Simulation summary

When CuAsTe [Pnma] is calculated with r²SCAN, the elastic constant (C11) is 104 GPa, the elastic constant (C12) is 39.9 GPa, the elastic constant (C13) is 42.5 GPa, the elastic constant (C22) is 89.4 GPa, the elastic constant (C23) is 56.0 GPa and the elastic constant (C33) is 74.2 GPa. We ran r²SCAN on the platinum silicide PtSi$_{2}$ [Pnnm] and found that its elastic constant (C11) is 334 GPa, its elastic constant (C12) is 130 GPa, its elastic constant (C13) is 123 GPa, its elastic constant (C22) is 323 GPa, its elastic constant (C23) is 82.3 GPa and its elastic constant (C33) is 194 GPa.